Relaxed structures from a DFT study of EtSH adsorbed on bare zinc-blende ZnS(110)

They can include metastable forms and reference structures, such as a clean host or a free molecule. Learned potentials proposed many of the starting structures, and made any amorphous part.

A slab (C2H6S31Zn30), relaxed in r2SCAN+rVV10 with the first 24 atoms held:
69
Lattice="11.3905 0 0 0 10.7391 0 0 0 29" pbc="T T F"
S 1.899 3.935 5
S 5.695 3.935 5.001
S 9.492 3.935 5
S 1.899 9.304 5
S 5.695 9.304 5.001
S 9.492 9.304 5
Zn 0 5.002 5.55
Zn 3.797 5.002 5.551
Zn 7.594 5.002 5.551
Zn 0 10.371 5.551
Zn 3.797 10.371 5.551
Zn 7.594 10.371 5.551
S 0 1.351 7.039
S 3.797 1.351 7.039
S 7.594 1.351 7.039
Zn 1.899 2.704 6.959
Zn 5.695 2.704 6.959
Zn 9.492 2.704 6.959
S 0 6.721 7.039
S 3.797 6.72 7.039
S 7.594 6.72 7.039
Zn 1.899 8.074 6.959
Zn 5.695 8.073 6.959
Zn 9.492 8.074 6.959
Zn 0 0.005 8.937
Zn 7.593 0.004 8.937
S 1.897 3.997 8.934
S 5.697 4.002 8.93
S 9.494 3.998 8.938
Zn 0.002 5.368 8.932
Zn 3.794 5.359 8.92
Zn 7.598 5.364 8.927
S 1.895 9.382 8.924
S 5.696 9.383 8.92
S 9.492 9.379 8.933
Zn 3.795 0.002 8.954
S 0.003 1.349 10.841
S 7.586 1.348 10.845
S 0.012 6.727 10.82
S 3.789 6.739 10.789
S 7.591 6.733 10.805
S 3.799 1.319 10.857
Zn 1.921 2.681 10.894
Zn 5.669 2.687 10.885
Zn 9.491 2.692 10.906
Zn 1.911 8.116 10.908
Zn 5.678 8.095 10.885
Zn 9.5 8.071 10.898
Zn 3.778 5.043 12.268
Zn 7.608 5.025 12.285
Zn 11.379 5.011 12.299
Zn 7.591 10.333 12.302
Zn 0.019 10.355 12.322
Zn 3.816 10.571 12.66
S 1.902 3.95 12.849
S 5.684 3.981 12.827
S 5.701 9.268 12.847
S 9.486 3.939 12.867
S 1.911 9.299 12.865
S 9.5 9.296 12.863
H 6.207 1.49 14.202
H 3.789 2.395 14.161
S 3.89 1.165 14.708
C 5.67 1.237 15.118
H 5.923 0.214 15.397
H 5.688 3.24 15.919
C 5.958 2.229 16.225
H 7.027 2.221 16.45
H 5.411 1.981 17.134

A slab (C2H6S31Zn30), relaxed in r2SCAN+rVV10 with the first 24 atoms held:
69
Lattice="11.3905 0 0 0 10.7391 0 0 0 29" pbc="T T F"
S 1.899 3.935 5
S 5.695 3.935 5.001
S 9.492 3.935 5
S 1.899 9.304 5
S 5.695 9.304 5.001
S 9.492 9.304 5
Zn 0 5.002 5.55
Zn 3.797 5.002 5.551
Zn 7.594 5.002 5.551
Zn 0 10.371 5.551
Zn 3.797 10.371 5.551
Zn 7.594 10.371 5.551
S 0 1.351 7.039
S 3.797 1.351 7.039
S 7.594 1.351 7.039
Zn 1.899 2.704 6.959
Zn 5.695 2.704 6.959
Zn 9.492 2.704 6.959
S 0 6.721 7.039
S 3.797 6.72 7.039
S 7.594 6.72 7.039
Zn 1.899 8.074 6.959
Zn 5.695 8.073 6.959
Zn 9.492 8.074 6.959
Zn 0 0 8.933
Zn 7.593 0.001 8.935
S 1.898 4.005 8.93
S 5.698 4.003 8.931
S 9.493 4.002 8.936
Zn -0.001 5.37 8.931
Zn 3.799 5.364 8.924
Zn 7.595 5.369 8.931
S 1.897 9.379 8.925
S 5.698 9.376 8.925
S 9.492 9.375 8.933
Zn 3.799 10.736 8.948
S 3.8 1.327 10.838
S 7.59 1.344 10.838
S 0.003 1.352 10.832
S 0.012 6.734 10.818
S 3.799 6.73 10.806
S 7.587 6.726 10.819
Zn 1.922 2.684 10.879
Zn 5.678 2.687 10.888
Zn 9.488 2.693 10.902
Zn 1.922 8.106 10.903
Zn 5.682 8.101 10.905
Zn 9.491 8.07 10.901
Zn 3.81 5.021 12.28
Zn 7.593 5.006 12.294
Zn 11.364 5.017 12.29
Zn 0.006 10.352 12.302
Zn 7.581 10.352 12.323
Zn 3.812 10.6 12.648
S 1.897 3.963 12.834
S 5.691 3.937 12.851
S 9.487 3.935 12.865
S 1.909 9.312 12.853
S 5.69 9.288 12.86
S 9.494 9.301 12.863
H 3.07 2.274 14.168
S 3.906 1.3 14.613
H 1.837 0.215 15.205
H 3.635 9.239 15.485
C 2.748 0.455 15.753
C 3.412 9.94 16.29
H 2.518 1.163 16.548
H 4.342 10.174 16.811
H 2.74 9.445 16.992

A slab (C2H6S31Zn30), relaxed in r2SCAN+rVV10 with the first 24 atoms held:
69
Lattice="11.3905 0 0 0 10.7391 0 0 0 29" pbc="T T F"
S 1.899 3.935 5
S 5.695 3.935 5.001
S 9.492 3.935 5
S 1.899 9.304 5
S 5.695 9.304 5.001
S 9.492 9.304 5
Zn 0 5.002 5.55
Zn 3.797 5.002 5.551
Zn 7.594 5.002 5.551
Zn 0 10.371 5.551
Zn 3.797 10.371 5.551
Zn 7.594 10.371 5.551
S 0 1.351 7.039
S 3.797 1.351 7.039
S 7.594 1.351 7.039
Zn 1.899 2.704 6.959
Zn 5.695 2.704 6.959
Zn 9.492 2.704 6.959
S 0 6.721 7.039
S 3.797 6.72 7.039
S 7.594 6.72 7.039
Zn 1.899 8.074 6.959
Zn 5.695 8.073 6.959
Zn 9.492 8.074 6.959
Zn -0.001 0.004 8.937
Zn 7.593 0.005 8.936
S 1.897 3.998 8.933
S 5.696 4 8.933
S 9.493 3.999 8.937
Zn 0.001 5.367 8.931
Zn 3.795 5.359 8.92
Zn 7.596 5.364 8.928
S 1.895 9.382 8.923
S 5.696 9.384 8.918
S 9.492 9.378 8.933
Zn 3.794 0.004 8.955
S 0.002 1.348 10.841
S 7.586 1.349 10.843
S 0.01 6.729 10.817
S 3.791 6.739 10.789
S 7.588 6.732 10.807
S 3.797 1.317 10.861
Zn 1.92 2.682 10.892
Zn 5.667 2.686 10.892
Zn 9.491 2.693 10.906
Zn 1.911 8.113 10.905
Zn 5.678 8.097 10.881
Zn 9.497 8.07 10.898
Zn 3.784 5.042 12.269
Zn 7.605 5.023 12.287
Zn 11.377 5.014 12.296
Zn 7.593 10.336 12.299
Zn 0.016 10.354 12.322
Zn 3.807 10.567 12.667
S 1.9 3.956 12.843
S 5.684 3.976 12.836
S 5.699 9.276 12.842
S 9.486 3.94 12.866
S 1.905 9.292 12.865
S 9.498 9.295 12.864
H 3.76 2.394 14.081
H 6.201 1.226 14.303
S 3.827 1.196 14.698
C 5.586 1.268 15.203
H 5.731 2.243 15.667
H 5.704 9.901 15.689
C 5.887 0.129 16.157
H 6.939 0.168 16.444
H 5.282 0.203 17.061
